Task: estimate the r2SCAN result for RbNa2Mn3P3 [P4/nmm].
Answer: formation energy -0.69 eV per atom

Q: What does r2SCAN give for SnAu2Mn6 [Cmcm, #63]?
A: The formation energy is -0.19 eV per atom.

Q: What does PBE give for Ir3TmB3 [P63/m, #176]?
A: The formation energy is -0.49 eV per atom.

Q: What does r2SCAN give for Zn2Ni3Lu [P6/mmm, #191]?
A: The formation energy is -0.36 eV per atom.

Q: What does PBE give for NaBaP [P-62m]?
A: The formation energy is -0.81 eV per atom.

Q: What does r2SCAN+U+rVV10 give for FeI3 [R-3]?
A: The formation energy is -0.26 eV per atom.

Task: estimate the r2SCAN+rVV10 result for Pd3RbS2 [C2/m, #12].
Answer: formation energy -0.54 eV per atom

Task: estimate the r2SCAN result for D03 YMg3 [Fm-3m].
Answer: formation energy -0.10 eV per atom

Q: What does r2SCAN give for AuMg3 [Pnma, #62]?
A: The formation energy is -0.41 eV per atom.

Task: estimate the r2SCAN result for PdCuS2 [Pmna, #53].
Answer: formation energy -0.34 eV per atom

Q: What does PBE give for B4O5S [C2, #5]?
A: The formation energy is -2.06 eV per atom.

Task: estimate the r2SCAN+rVV10 result for BaZrS3 [Pm-3m].
Answer: formation energy -2.13 eV per atom

Task: estimate the HSE06 result for MoNa2SiF6 [Fm-3m, #225].
Answer: formation energy -2.16 eV per atom

Q: What does HSEsol give for Cs2CaCl4 [I4/mmm]?
A: The formation energy is -2.38 eV per atom.

Q: What does r2SCAN give for CrLiSe [P4/nmm, #129]?
A: The formation energy is -0.73 eV per atom.

Task: estimate the r2SCAN result for La2Tc3O9 [P-3m1].
Answer: formation energy -2.41 eV per atom

Q: What does r2SCAN give for Pt2SeS [P-4m2]?
A: The formation energy is -0.45 eV per atom.

Task: estimate the PBE result for SrSeO3 [P213].
Answer: formation energy -1.87 eV per atom
In experiments on SrSeO3 (phase not stated), the formation enthalpy is -1051.8 kJ/mol (298.15 K, reaction calorimetry).

Task: estimate the r2SCAN result for Cs2CoVCl6 [Pmma].
Answer: formation energy -1.81 eV per atom

Q: What does r2SCAN+rVV10 give for Ba3Sb2B2Se8 [C2/m]?
A: The formation energy is -1.10 eV per atom.

Q: What does r2SCAN+rVV10 give for TcAgCs2Cl6 [Fm-3m, #225]?
A: The formation energy is -1.53 eV per atom.

Task: estimate the r2SCAN+rVV10 result for beta-AgI [P63mc].
Answer: formation energy -0.25 eV per atom
Experiment gives it a formation enthalpy of -62 kJ/mol (hexagonal, 298 K).

Task: estimate the r2SCAN result for L12 Ni3Pt [Pm-3m].
Answer: formation energy -0.09 eV per atom

Q: What does r2SCAN give for Ce3Tl [Pm-3m]?
A: The formation energy is -0.27 eV per atom.

Q: What does r2SCAN+rVV10 give for CrScO3 [Pnma, #62]?
A: The formation energy is -3.19 eV per atom.

Task: estimate the r2SCAN result for scheelite-type TcTlO4.
Answer: formation energy -1.47 eV per atom

Task: estimate the r2SCAN+rVV10 result for AgYCaS3 [C2/m, #12].
Answer: formation energy -1.86 eV per atom

Task: estimate the r2SCAN+rVV10 result for Sc(OH)2Br [P21/m].
Answer: formation energy -2.07 eV per atom

Task: estimate the r2SCAN result for NiMg8Ce [Immm, #71].
Answer: formation energy -0.03 eV per atom

Task: estimate the r2SCAN result for NiLaP [P-6m2, #187].
Answer: formation energy -1.26 eV per atom

Q: What does r2SCAN give for Sc2FeSi2 [P4/mbm]?
A: The formation energy is -0.65 eV per atom.

Task: estimate the PBE result for MgNi4In [F-43m].
Answer: formation energy -0.16 eV per atom